Calculated properties

Q: What does r2SCAN meta-GGA give for Cd_In at the P core of the 30° Shockley partial dislocation in InP (indium monophosphide) in F-43m, no. 216 (Burgers vector 1/6⟨112⟩, line along ⟨110⟩, glide plane (111), core structure: glide set, with its core atoms paired along the line, one defect per 16.7 Å of line)?
A: The nearest-neighbor distance of Cd at the dislocation core, charge state -1 is 2.56 Å, the net atomic charge of Cd at the dislocation core from Löwdin population analysis, charge state -1 is 1.27 e, the core-centre distance of the minimum-energy site, charge -1 is 2.0 Å and the excess Voronoi volume of its most stable site in the clean dislocation core, for charge state -1 is 9.8 %.

Task: estimate the LAK ΔSCF on r2SCAN geometries result for an O atom (neighbours In at 2.05 Å (which has 4 O), In at 2.20 Å (6 O), In at 2.45 Å (6 O), In at 2.49 Å (6 O); 2.19 Å from the defect) at an O vacancy (charge +2; the missing O was bonded to 2 In and 2 Zn; nearest metals In at 2.2 Å, Zn at 2.2 Å, In at 2.3 Å, Zn at 2.8 Å and Zn at 3.4 Å) in amorphous In-Zn oxide (In:Zn = 1:2) (remark: not checked against measurements; a learned potential made the glass; without the cell's charged background, about 0.2 eV higher per unit of positive charge).
Answer: O 1s core-level binding energy shift relative to the O average in the defect-free film 0.27 eV

Task: estimate the r2SCAN ΔSCF on r2SCAN+rVV10 geometries result for a C atom (bonded to F and 2 C, and to Al of the surface) of intact adsorbed hexafluorobutadiene on clean AlN(10-10) surface (adsorption density 1.08 nm⁻²) (remark: its lab check passed, but had no case like this; at best metastable, as a reacted form is lower).
Answer: C 1s BE (vs. E_vac of the adsorbate-free surface, one-point calibration to experiment) 291.39 eV

Task: estimate the DFT (PBEsol) result for the In solute atom at the (111) surface of Rh (elemental rhodium) in Fm-3m, no. 225 (In adatom attached to the close-packed B-type step (triangular microfacet) of unreconstructed vicinal (332), terrace width 12.3 Å, one In per 8.0 Å of step) (remark: converged only to about 0.04 eV).
Answer: ΔΦ relative to the clean surface -0.07 eV

Task: estimate the r2SCAN ΔSCF on r2SCAN+rVV10 geometries result for an O atom (in HO2; bonded to O, and to Sn of the surface; accepting an H bond from O) of the adsorbed product of the step OH* + H2O2 → OOH* + H2O on hydroxylated rutile SnO2(110), with 4.7 terminal OH and 4.7 bridging OH per nm² (coverage 0.78 per nm²) (remark: its lab check passed, but had no case like this; the product may have lower forms).
Answer: O 1s BE (vs. E_vac of the adsorbate-free surface, one-point calibration to experiment) 537.32 eV, O 1s core-level shift with respect to the substrate line 1.32 eV, initial-state component of the O 1s binding energy shift with respect to the substrate line 0.54 eV and relaxation contribution to the O 1s chemical shift with respect to the substrate peak 0.78 eV

Task: estimate the LAK on r2SCAN geometries result for an O atom (bonded to 1 In, 1 Ga and 1 Zn; to 3 In and 1 Zn without the defect; 3.02 Å from the defect) at an O vacancy holding one H (charge -1; as H on metal; the missing O was bonded to 1 In and 3 Zn; nearest metals Zn at 1.7 Å, Zn at 1.9 Å, In at 2.0 Å, Zn at 2.1 Å and Zn at 3.3 Å) in amorphous phase of In-Ga-Zn-O with 3:1:2 cation stoichiometry (remark: such values missed their lab check; a learned potential made the glass; it may ionize in a larger cell; metals trap two of the electrons, and in HSE06 such forms are almost never as stable as charge +1).
Answer: oxygen-17 quadrupolar coupling C_Q 3.58 MHz

Q: What does HSE06 ΔSCF on r2SCAN+rVV10 geometries give for an F atom (in F5W; bonded to W, and to La of the surface) of the adsorbed product of the step O-H* + WF6 → O-WF5* + HF on hexagonal La2O3(0001) hydroxylated to 10.0 OH groups/nm² (adsorption density 0.83 nm⁻²) (remark: its lab check passed, but had no case like this; one of several forms of this termination; the surface is metastable, as it has a lower form; the product may have lower forms; a little less sure, as it converged slowly)?
A: The F 1s BE (vs. E_vac of the adsorbate-free surface, one-point calibration to experiment) is 687.60 eV.

Q: What does DD-r2SCAN give for Sn at the Zn position (Sn_Zn) in zinc blende ZnSe in F-43m, no. 216 (μ_tot(q = +1) = 1 μB, μ_tot(q = 0) = 0 μB)?
A: The generalized coordinate change ΔQ, charge states +1/0 is 3.09 amu^½ Å and the largest single-atom relaxation between charge states +1 and 0 is 0.16 Å.

Q: What does DFT (PBEsol) give for O at the Ge position (O_Ge) in zinc blende Ge0.5Si0.5 (charge state -1, 1 unpaired e⁻, O relaxed off-site like an interstitial next to a vacancy, ordered model) (remark: from a small supercell, whose images affect the defect strongly)?
A: The length of each of the 2 shortest O–Si contacts, counting neighbors of O and of its unrelaxed position is 1.68 Å and the O–Si distance (3rd to 4th nearest Si among the neighbors of O and of its initial site) is 3.04 Å.

Task: estimate the B3LYP-D4/C-PCM result for the aqueous Si(OH)3-F + H2O reaction (Si-F cleavage) (microsolvated by 4 additional waters, in pure water, associative channel) (remark: this method missed its lab check).
Answer: Gibbs free energy rise ΔG (25 °C, between the two barrier-defining points of ωB97M-V) 64.7 kJ/mol

Task: estimate the r2SCAN-D4//ωB97X-D3(BJ) result for the gas-phase ligand exchange RhHCl2 + AlH3 → RhH2Cl + AlH2Cl (remark: not checked against measurements).
Answer: molar reaction enthalpy ΔrH at T = 298 K -115.6 kJ/mol

Task: estimate the r2SCAN on HSE06 geometries result for the Ga–P complex (Ga_Si–P_Si) in α-quartz silicon(IV) oxide in P3221, no. 154 (charge +1, spin 1/2, about C1 symmetry, nucleus: O with 1 Si at 1.60 Å and 1 Ga at 1.75 Å, 2.92 Å from the atom with the most spin) (remark: HSE06, which gave the structure, may spread the hole too far).
Answer: CQ(¹⁷O) -5.14 MHz and local spin population from Voronoi analysis 0.113 electrons

Task: estimate the DFT (PBEsol) result for randomly placed Ru atoms on Al sites in Al3Sc in Pm-3m (2.9 per 100 lattice sites, or 4% of the Al sites).
Answer: RMS atomic displacement from lattice sites 0.06 Å and ε_max, largest principal strain against the volume-matched perfect crystal, in any cell, ±2 pp 0.2 %

Task: estimate the r2SCAN meta-GGA result for cleavage fracture on (111) planes in Nb (columbium) in Im-3m, no. 229 (interlayer spacing 0.95 Å at the cleavage plane).
Answer: broken-bond density 63.5 per nm² and longitudinal elastic constant normal to the plane 188 GPa

Task: estimate the r2SCAN+rVV10 result for Zr single atom on defective free-standing 1H-MoSe2 monolayer with a seven-atom vacancy (1 Mo + its 6 Se neighbours) (adsorbed state, relaxed) (remark: this method missed its lab check).
Answer: absolute out-of-plane displacement from the sheet mid-plane 0.01 Å

Q: What does HISS give for Al at the C position (Al_C) in 4H-carborundum (at a hexagonal (h) C lattice site, total spin moment 1 μB in the 0 charge state and 0 μB in the -1 charge state, a metastable rather than ground state in the -1 charge state) (remark: the same atoms are lower as another defect; from an extrapolated curve; such barriers missed their lab check, and real ones can be far lower)?
A: The classical hole capture barrier at charge -1 from the configuration coordinate diagram is 2.23 eV.